{"compound": "Al5Be4B11O28", "space_group": "P2", "method": "r2SCAN", "electronic dielectric permittivity εel (r2SCAN meta-GGA)": 2.73}
{"compound": "CaAlB3O7", "space_group": "Cmme", "method": "r2SCAN", "electronic dielectric permittivity εel (r2SCAN meta-GGA)": 3.00}
{"compound": "orthorhombic sodium metatantalate", "space_group": "Pnma", "method": "r2SCAN", "electronic dielectric permittivity εel (r2SCAN meta-GGA)": 4.75}
{"compound": "TlGaF4", "space_group": "C2/c", "method": "r2SCAN", "electronic dielectric permittivity εel (r2SCAN meta-GGA)": 2.94}
{"compound": "AgCdInS3", "space_group": "R3m", "method": "r2SCAN", "electronic dielectric permittivity εel (r2SCAN meta-GGA)": 7.34}
{"compound": "stolzite (lead(II) tungstate)", "method": "r2SCAN", "electronic dielectric permittivity εel (r2SCAN meta-GGA)": 4.57, "measured": "electronic permittivity = 4.3 (single crystal, in the basal plane, 293 K, infrared reflectivity oscillator fit)"}
{"compound": "Al2YLaO6", "space_group": "Pmc21", "method": "r2SCAN", "electronic dielectric permittivity εel (r2SCAN meta-GGA)": 4.11}
{"compound": "Rh2BiRbO6", "space_group": "R-3", "method": "r2SCAN", "electronic dielectric permittivity εel (r2SCAN meta-GGA)": 6.91}
{"compound": "LiGaCl4 (lithium tetrachlorogallate)", "space_group": "P21/c", "method": "r2SCAN", "electronic dielectric permittivity εel (r2SCAN meta-GGA)": 2.66}
{"compound": "PbOF", "space_group": "P2/c", "method": "r2SCAN", "electronic dielectric permittivity εel (r2SCAN meta-GGA)": 4.64}
{"compound": "rhombohedral yttrium oxide chloride", "method": "r2SCAN", "electronic dielectric permittivity εel (r2SCAN meta-GGA)": 3.26}
{"compound": "β-bismuth orthoarsenate", "method": "r2SCAN", "electronic dielectric permittivity εel (r2SCAN meta-GGA)": 4.98}
{"compound": "RbScH2P2O6", "space_group": "P-3m1", "method": "r2SCAN", "electronic dielectric permittivity εel (r2SCAN meta-GGA)": 2.50}
{"compound": "LiMgI3", "space_group": "P-31m", "method": "r2SCAN", "electronic dielectric permittivity εel (r2SCAN meta-GGA)": 3.61}
{"compound": "BaTa2O11As2", "space_group": "R-3c", "method": "r2SCAN", "electronic dielectric permittivity εel (r2SCAN meta-GGA)": 3.67}
{"compound": "PbMgB2O6", "space_group": "R-3", "method": "r2SCAN", "electronic dielectric permittivity εel (r2SCAN meta-GGA)": 3.83}